First-principles data

Crystal & Case & Theory & N–H distance for the bond involving the most positive hydrogen atom [Å] & ZPVE [kJ mol⁻¹] & Number of atoms coordinated to Pd \\
\hline
uncharged aqueous species [Pd(C$_2$H$_4$NO$_2$)$_2$] & square planar, singlet, ligand bound by 2 amine N and 2 carboxyl O; ligand, in any protonation state: glycinate & B3LYP-D4/C-PCM with no outer waters & 1.024 & 373.5 & 4 \\